Calculated properties

GeAsSe (space group Pnna), +0.75% uniaxial strain along [010] by r2SCAN+D3(BJ) => lowest optical-branch frequency at the BZ center (negative for an imaginary mode) 24.50 cm-1